Simulation summary

LC-ωPBE-D3(BJ)/SMD//B3LYP-D4 gives HF-induced splitting of Si(NH2)3-N(CH3)SiH3 (SiCN model cluster) at its Si–N bond with H3O⁺ as co-reactant under aqueous conditions (3 further explicit waters, etchant at 1 mol/L, its parts already together, associative path) (remark: this method missed its lab check) a Gibbs free energy of association of the separated reactants into the reactant complex at 25 °C of -44.9 kJ/mol, a ΔG_TS1 relative to the sum of the isolated reactants (Si–F bond making, T = 25 °C) of -26.1 kJ/mol, a ΔG(INT1, adduct) at 25 °C relative to separated reactants of -104.1 kJ/mol, a ΔG‡(TS2) with respect to the separated reactants for Si–O bond formation at 25 °C of -72.8 kJ/mol, a G_rel of intermediate 2 (adduct, 25 °C, reference: reactants at infinite separation) of -88.5 kJ/mol and a relative free energy of TS3 (2 H transfers, 25 °C, isolated reactants = 0) of -79.2 kJ/mol.
harmonic transition-state theory on RPBE//rev-vdW-DF2 gives the bond scission of adsorbed Ti(CH3)Cl that gives TiCl* and CH3* on Si-terminated C54-type TiSi2(111) a 200 °C forward rate constant, log10(k/s⁻¹) of 13.0, a 300 °C forward rate constant, log10(k/s⁻¹) of 13.0, a 400 °C forward rate constant, log10(k/s⁻¹) of 13.0 and a log10 of the reverse rate constant in s⁻¹ at 300 °C, per site at unit coverages of 9.0.
PBEsol on rescaled r2SCAN geometries gives C trapped at a vacancy of Al in Ni2Al3 (P-3m1) (the lowest of the inequivalent Al sites) (remark: not checked against measurements) a common logarithm of the vacancy content per matrix atom that puts half of the C in C–vacancy complexes at 100 °C of -24.4, a common logarithm of the vacancy content per matrix atom that puts half of the C in C–vacancy complexes at 400 °C of -14.0 and a common logarithm of the vacancy content per matrix atom that puts half of the C in C–vacancy complexes at 800 °C of -9.2.
r2SCAN+rVV10 predicts that the reaction Ge2H6(g) → GeH3* + GeH3* (dissociative adsorption) at the two atoms of one dimer (bare Si and bare Si) on otherwise H-covered Si(001)-2×1, with one C atom just under the site (2.36 nm² cell) (remark: not checked against measurements) has a precursor-state adsorption energy before reaction (negative = bound) of -0.54 eV and a reaction energy relative to the separated reactants of -2.68 eV.